Simulation summary

SCAN run on Ga2TeSe (P63mc) finished: hole eff. mass (directional harmonic avg.) = 0.268 m_e
PBE run on HfSnSiGeO8 (Cmm2) finished: hole eff. mass (directional harmonic avg.) = 1.636 m_e, arithmetic mean of the Voigt and Reuss shear moduli = 113.6 GPa, E_VRH = 289.2 GPa, maximum zone-centre vibrational frequency of the computational cell = 797.7 cm-1, E_mix (ref. Sn2SiGeO8 and Hf2SiGeO8, both Cmmm) = 9.618 meV per atom, νH = 0.273
LDA run on S (P3_221) finished: hole eff. mass (directional harmonic avg.) = 0.549 m_e
PBEsol run on CdMg3ZnTe5 (Pm) finished: hole eff. mass (directional harmonic avg.) = 0.331 m_e, E_mix (ref. CdZn4Te5 and CdMg4Te5, both Cm) = 8.615 meV per atom